{"compound": "ordered RbAuI1.5Cl1.5", "space_group": "P1", "method": "PET-OMat-S+D3(BJ) (machine-learned potential)", "compression modulus [GPa]": 11}
{"compound": "ordered In0.4Al0.6Sb", "space_group": "Imm2", "method": "PET-MAD-S 1.6 (machine-learned potential)", "compression modulus [GPa]": 47}
{"compound": "NbSi4W", "space_group": "P2_1/m", "method": "PET-MAD-S 1.6 (machine-learned potential)", "compression modulus [GPa]": 176}
{"compound": "As2Ba2Pb", "space_group": "Cmc2_1", "method": "MACE-MPA-0 (machine-learned potential)", "compression modulus [GPa]": 31}
{"compound": "AuMnZn2", "space_group": "P4/mmm", "method": "PET-OMat-S (machine-learned potential)", "compression modulus [GPa]": 100}
{"compound": "ordered LiAl0.5Ga0.5O2", "space_group": "Pc", "method": "SevenNet-l3i5 (machine-learned potential)", "compression modulus [GPa]": 88}
{"compound": "C2N3Nb6Si", "space_group": "Amm2", "method": "PET-MAD-S 1.6 (machine-learned potential)", "compression modulus [GPa]": 241}
{"compound": "GeN3NaSi", "space_group": "Cm", "method": "PBE", "compression modulus [GPa]": 161}
{"compound": "IrNb3", "space_group": "Pm-3n", "method": "r²SCAN", "compression modulus [GPa]": 233}
{"compound": "K3TlCl4", "space_group": "Pm-3m", "method": "SevenNet-l3i5 (machine-learned potential)", "compression modulus [GPa]": 17}
{"compound": "As2BaCuRu", "space_group": "I-4m2", "method": "PBE", "compression modulus [GPa]": 66}
{"compound": "CoHfNiSi2", "space_group": "I-4m2", "method": "PET-OMat-S (machine-learned potential)", "compression modulus [GPa]": 179}